Calculated properties

According to r2SCAN+rVV10, RbVO2F (Pmm2) has an elastic shear modulus of 28.7 GPa and a Young's modulus E of 75 GPa.